## Rh6Zr5Sc(010) surface in Cmmm, no. 65, 20.7 Å film
DFT (r2SCAN) results
average nearest-neighbor distance ⟨dNN⟩: 2.779 angstrom
film thickness (nucleus to nucleus): 18.65 angstrom
minimum nearest-neighbour distance: 2.636 angstrom

## Cr4N(010) surface in Fdd2, no. 43, 4.6 Å film
DFT-PBEsol results
remark: doubtful
E_surf: 2.79 J/m²